Calculated properties

[DFT (r2SCAN)] amorphous In-Ga-Zn oxide (In:Ga:Zn = 1:3:6), O atom (bonded to 2 Ga and 1 Zn; 2.73 Å from the defect) at interstitial H (charge -1; as H on metal; nearest metals Zn at 1.7 Å, Ga at 1.9 Å, Zn at 2.1 Å, Ga at 2.4 Å and Zn at 2.9 Å) (remark: such values missed their lab check; a learned potential made the glass; usually not the lowest form at this charge): oxygen-17 quadrupolar coupling C_Q = 5.63 MHz, electric field gradient asymmetry parameter = 0.22
[rev-vdW-DF2] bare Co(0001), ordered monolayer of the carboxylic acid C11H5F17O2 (R-COOH → RCOO* + ½ H2, R = 1H,1H,2H,2H-perfluorodecyl) (remark: not checked against measurements; a small difference, which magnifies errors): incremental reaction energy per added molecule (2.72 → 3.17 nm⁻², negative if exothermic) = -2.1 eV, incremental reaction energy per added molecule (3.17 → 3.81 nm⁻², negative if exothermic) = -1.7 eV
[harmonic transition-state theory on optB88-vdW//rev-vdW-DF2] B–F bond cleavage in adsorbed BF on Rh(100), leaving B* and F* (remark: the same calculation in rev-vdW-DF2 missed its lab check on barriers): decadic logarithm of the forward rate coefficient in s⁻¹ at 200 °C = -5.5, decadic logarithm of the forward rate coefficient in s⁻¹ at 300 °C = -2.3, decadic logarithm of the forward rate coefficient in s⁻¹ at 400 °C = -0.1, log10 of the site-normalized backward rate constant in s⁻¹ at unit coverages, 300 °C = 6.2
[CCSD(T)//ωB97X-D3(BJ)] gas-phase dissociative electron attachment e⁻ + BMe2(NHtBu) → BMe(NHtBu) + CH3⁻ (remark: not checked against measurements): 0 K thermochemical limit for the reaction = 4.23 eV
[DFT-PBEsol] clean Si(111)-(2×2) adatom surface, band of the Si-H stretch of SiH bonded to three Si (one mode per cell) at the reacting site after the step AsH3(g) → AsH2* + H* (at an adatom and the nearest rest atom (bare Si and bare Si)), in-plane cell area of 1.5 nm² (remark: the product may have lower forms): average length of the bonds undergoing the stretching vibration = 1.508 Å
[DFT (r2SCAN)] pentatitanium trisilicide [P63/mcm], Nb diffusion via vacancies, substitutional on the Ti site, paired with V_Ti (remark: this method missed its lab check): Ea for diffusion at constant cv = 3.15 eV
[CCSD(T)//ωB97X-D3(BJ)] gaseous MoFCl5, name: pentachlorofluoromolybdenum (remark: not checked against measurements): vertical IE = 11.09 eV, adiabatic ionization potential = 10.15 eV
[harmonic transition-state theory on rev-vdW-DF2] reaction Ti(N(CH3)2)3(Cp)* → Ti(N(CH3)2)2(Cp)* + N(CH3)2* on Si-terminated C54-TiSi2(111) precovered with 13.2 H per nm², in-plane cell area 1.82 nm² (remark: this method missed its lab check on clean surfaces' barriers; the surface itself rearranges; the layer rearranges into a lower form than its reference; counts from the reactant's rearranged layer; the top may be too high, as its layer is in a higher form than the reactant's; the search may have missed a lower arrangement of the layer; may include a further rebuilding of the surface; may be too fast, as any rise to the separated fragments isn't counted): decadic logarithm of the forward rate coefficient in s⁻¹ at 200 °C = -0.2, decadic logarithm of the forward rate coefficient in s⁻¹ at 300 °C = 1.9, decadic logarithm of the forward rate coefficient in s⁻¹ at 400 °C = 3.3
[PBEsol on r2SCAN geometries] hafnium nitride [Fm-3m], K diffusion via vacancies, substitutional on the Hf site, paired with V_Hf (remark: not checked against measurements; activation energies built on it missed their lab check): barrier to long-range 3D migration = 4.53 eV, highest saddle-point energy for solute jumps, relative to the most stable solute–vacancy pair = 2.87 eV
[scalar-relativistic CCSD(T)] isolated neutral Sc–Ba diatomic system, lowest state identified, atoms colliding head-on, vs. initial relative kinetic energy (remark: not checked against measurements; less sure, as one determinant describes the pair poorly): minimum approach distance at an energy of 1 eV = 2.528 Å, minimum approach distance at an energy of 3 eV = 2.170 Å, minimum approach distance at an energy of 10 eV = 1.814 Å
[HSE06 ΔSCF] HfO2 film on the Si(001) substrate, added N atom (bonded to 2 H at 1.01 to 1.02 Å and 1 Si at 1.73 Å; 0.7 Å into the amorphous HfO2 from the interface) at a Si dangling bond (backed by two Si and one O) with added NH2 (charge 0; 0.4 Å into the amorphous HfO2 from the interface) in a stack (remark: atoms' shifts narrowly missed their lab check; one small model of the interface): N 1s BE (vs. Si VBM, calibrated to one measured peak) = 397.66 eV
[DD-PBE0 on HSE06 geometries] wurtzite aluminum nitride [P63mc], Ag substituting for Al, charge 0, spin 1, about C1 symmetry, nucleus: Ag with 4 N at 2.12 to 2.17 Å, part of the defect, 2.17 Å from the atom with the most spin: net spin within the atom's Voronoi cell = 0.465 electrons
[r2SCAN+rVV10//rev-vdW-DF2] the reaction Al(N(CH3)2)2(Me-amd)* → Al(N(CH3)2)(Me-amd)* + N(CH3)2* on Al/Cu-terminated η2-CuAl(001) (axes b < c < a), Me-amd: N,N'-dimethylacetamidinate (remark: this method puts whole depositions too far uphill): reaction energy at infinite separation of the adsorbed species = 0.31 eV
[optB88-vdW//rev-vdW-DF2] reaction SiH3Cl* → SiH2Cl* + H* on Si-terminated MnP-type RhSi(011) (axes b < a < c) precovered with 12.6 Si per nm², in-plane cell area 1.58 nm² (remark: the same calculation in rev-vdW-DF2 missed its lab check on clean surfaces' barriers; the search may have missed a lower arrangement of the layer; it binds differently on the clean surface): change in apparent activation energy relative to the clean surface, both measured from the gas phase = 0.45 eV
[r2SCAN on r2SCAN+rVV10 geometries] Si4O5N2 (amorphous), one NH3 molecule, at one cell's bottleneck, in a ring of 7 Si, 3 N and 4 O atoms, centred 1.95 Å from the nearest atom of the undisturbed glass, closest contact H to O 2.32 Å (remark: not checked against measurements; a learned potential made the glass): percolation barrier for permeation through the glass, measured from the free gas = 0.87 eV, energy barrier for diffusion along the easiest path through the glass (highest point minus lowest-energy site) = 2.61 eV
[ωB97M-V/SMD//B3LYP-D4] splitting of the germanium–oxygen bond in Ge(OH)3-OH by the joint action of HF and the H3O⁺ cation in water, 1 M pre-complexed etchant, +3 explicit H2O, associative route (remark: this method missed its lab check): Eel(TS1) − Eel(separated reactants) for Ge–F bond formation with 2 H transfers = -30.8 kJ/mol, Eel(adduct intermediate) − Eel(separated reactants) = -78.1 kJ/mol, electronic energy of TS2 (Ge-O bond cleavage) relative to the separated reactants = -52.6 kJ/mol